Computed values

When Pt2SnSiS2 (space group P21) is calculated with PET-MAD-S 1.6 (machine-learned potential), the transverse elastic wave velocity in the polycrystal is 2.850 km s⁻¹ and the elastic Debye temperature θ$_{D}$ is 359.8 K.

When Zr$_{2}$MoAg (space group No. 123) is calculated with HSE06, the formation energy per atom is -0.07 eV/atom.